DFT results

ZnC2O4·2H2O (C2/c) by r²SCAN+rVV10 → high-frequency edge of the phonon DOS 3582 1/cm, highest zone-centre LO frequency 3582 1/cm, phonon band centre 910 1/cm, Debye temperature from the mean lattice vibrational frequency 1746 K, largest phonon band gap 1694 1/cm, zero-point energy (ZPE) 169.3 meV/atom